Computed values

We ran EAM (force field) on B2 AlNi (biaxially strained by -1.5% in the (111) plane) and found that its energy relative to the unstrained cell is 6.018 meV/atom and its mean in-plane stress, positive in tension is -5.809 GPa.
We ran DFT-PBE on ZnCa4O5 (I4/mmm, No. 139) (+3% [001] uniaxial strain) and found that its energy relative to the unstrained cell is 5.492 meV/atom and its uniaxial stress, positive in tension is 4.308 GPa.
We ran rigid-ion Morse (force field) on cubic TiSrO3 (Pm-3m, No. 221) (biaxially strained by +0.8% in the (001) plane) and found that its energy relative to the unstrained cell is 1.205 meV/atom and its mean in-plane stress, positive in tension is 1.973 GPa.
We ran DFT (LDA) on Mg3SeTe2 (P3m1, No. 156) (biaxially strained by -0.5% in the (0001) plane) and found that its energy relative to the unstrained cell is 0.331 meV/atom and its mean in-plane stress, positive in tension is -0.326 GPa.